Calculated properties

PET-MAD-S 1.6 (machine-learned potential) predicts that CaAl2 (#191) (P-3m1 starting geometry) has a total energy with respect to the P6/mmm structure of 0.00 meV/atom. PBE gives Ti (Im-3m) (remark: doubtful: it includes the strain energy of another functional's geometry) a total energy with respect to the P6/mmm structure of 117.1 meV/atom. PBEsol gives cubic tungsten trioxide a total energy with respect to the P6/mmm structure of 0.94 meV/atom. PET-OMat-S (machine-learned potential) gives WS3 (P4/mbm) (remark: doubtful: it relaxed to a cell whose proportions differ from the given one's by over 8%) a total energy with respect to the P6/mmm structure of -190.7 meV/atom. PBE+D3(BJ)+SOC gives Mg2Bi (I4/mmm) (remark: doubtful: it includes the strain energy of another functional's geometry) a total energy with respect to the P6/mmm structure of -98.85 meV/atom.